DFT results

Calculations on Nd3ReO7 [Cmcm] with r²SCAN yield a mean atomic spin moment of rhenium including its induced spin density of 1.74 μ_B. With r²SCAN, we obtain for Ba3Fe2RhO9 [P6_3mc] a mean atomic spin moment of rhodium including its induced spin density of 2.54 μ_B.